Calculated properties

At the PBE0 level, the strontium lead tin oxide Sr₂PbSnO₆ (No. 87) shows a calculated band gap Eg of 2.71 eV.